| Compound | Case | Method | Remark | Shear surface stress along the 5.06 Å cell edge (absolute value) [N/m] |
|---|---|---|---|---|
| unsupported (010) nanosheet comprising 6 cationic layers of orthorhombic Pca21-Hf₀.₅Zr₀.₅O₂ | polarization along the c axis, alternating Hf/Zr layers, coverage of 4 H₂O per 27 Å² on each surface | r²SCAN+rVV10 | not checked against measurements | 0.14 |